1. tetragonal SnGaAgTe4 [I-4, tetragonal]: r²SCAN+rVV10 E_f -0.25 eV atom⁻¹
2. cubic ZnCo2Si [Fm-3m, cubic]: r²SCAN E_f -0.24 eV atom⁻¹
3. AgZn2AlTe4 [I-42m]: r²SCAN E_f -0.50 eV atom⁻¹
4. cubic ScB12 [Fm-3m, cubic]: r²SCAN E_f -0.23 eV atom⁻¹
5. orthorhombic ScSF [Cmcm, orthorhombic]: r²SCAN E_f -3.06 eV atom⁻¹
6. orthorhombic ZrBa2S4 [Pnma, orthorhombic], without spin polarization: r²SCANh E_f -2.18 eV atom⁻¹
7. CdMn23F48 [P1]: r²SCAN+U E_f -2.93 eV atom⁻¹
8. Ca16Mg7TiBi16 [P1]: r²SCAN+rVV10 E_f -0.87 eV atom⁻¹
9. rhombohedral Cd4TeS3 [R3m, rhombohedral]: r²SCAN+rVV10 E_f -0.68 eV atom⁻¹
10. Sc2TaN3 [Pnma]: r²SCAN E_f -1.89 eV atom⁻¹
11. orthorhombic AlCdSbS [Pna2_1, orthorhombic]: r²SCAN E_f -0.57 eV atom⁻¹
12. GaCr2C MAX phase, without spin polarization: r²SCAN E_f -0.01 eV atom⁻¹
13. hexagonal Ni7Ti [P-6m2, hexagonal]: r²SCAN E_f -0.15 eV atom⁻¹
14. rhombohedral HfLi2TeO6 [R3, rhombohedral]: r²SCAN+rVV10 E_f -2.38 eV atom⁻¹
15. tetragonal Co2Ba2CsF11 [I4/mmm, tetragonal]: r²SCAN+U E_f -3.10 eV atom⁻¹
16. orthorhombic TiMg4N4 [Cmcm, orthorhombic]: r²SCAN+rVV10 E_f -1.12 eV atom⁻¹
17. monoclinic Mn24PbSi7O32F16 [Cm, monoclinic]: r²SCAN+U E_f -2.58 eV atom⁻¹
18. Ba4ZrAs4 [P-43n]: r²SCAN+rVV10 E_f -1.38 eV atom⁻¹
19. monoclinic TiAlSc3Ge3O14 [Cm, monoclinic], without spin polarization: r²SCAN E_f -2.85 eV atom⁻¹
20. zinc-blende GaAs: r²SCAN E_f -0.45 eV atom⁻¹ [experimental value: formation enthalpy = -17 kcal/mol (298 K)]
21. triclinic OsBe8Zn7S16 [P1, triclinic]: r²SCAN E_f -0.91 eV atom⁻¹
22. monoclinic BaB2S4 [Cc, monoclinic]: r²SCAN+rVV10 E_f -1.17 eV atom⁻¹
23. thortveitite-type Mg2As2O7: r²SCAN+rVV10 E_f -2.10 eV atom⁻¹
24. CuAlTe2 [I-42d]: HSE06 E_f -0.51 eV atom⁻¹